Calculated properties

Formula & Symmetry & Theory & Formation energy [eV atom⁻¹] \\
\hline
kotoite-type Mg$_3$B$_2$O$_6$ & - & DFT-r2SCAN & -2.90 \\
K2Au3Te3 & P-62m & DFT-r2SCAN & -0.55 \\
TiZr$_2$N$_3$ & Immm, orthorhombic & DFT-r2SCAN & -1.89 \\
SiAsSe & P2$_1$/c, monoclinic & r2SCAN+rVV10 & -0.31 \\
GaZn$_3$LiO$_5$ & Pna2$_1$, orthorhombic & DFT-HSE06 & -1.76 \\
Al$_4$Hg & Cmcm, orthorhombic & DFT-r2SCAN & 0.03 \\
Mo$_5$RbO$_8$ & C2/m, monoclinic & r2SCAN+U & -1.87 \\
Ba$_4$PoS$_3$ & C2/m, monoclinic & r2SCAN+rVV10 & -2.26 \\